{"formula": "tantalum(IV) carbide", "sg": "Fm-3m", "case": "V_C–F complex, F next to 6 Ta and 12 C, including the vacancy's formation, F taken from HF with release of H2, removed C referred to the pure element", "xc": "PBEsol on rescaled r²SCAN geometries", "remark": "not checked against measurements", "solution energy E_sol excluding zero-point energy [eV]": 1.44, "solution energy including r2SCAN zero-point energy [eV]": 1.36}